Simulation summary

Q: What does r2SCAN give for Al2SiO4F2 in Cm, no. 8?
A: The r2SCAN electronic dielectric constant is 2.56.

Q: What does r2SCAN give for SrCaAl4 in F-43m, no. 216?
A: The crystal density is 2.92 g cm⁻³, the decomposition energy ΔEd (compound minus competing phases) is 18 meV per atom, the crystal binding energy relative to isolated atoms is 3.35 eV per atom and the electronic density of states at the Fermi level N(EF) is 0.44 per eV per atom.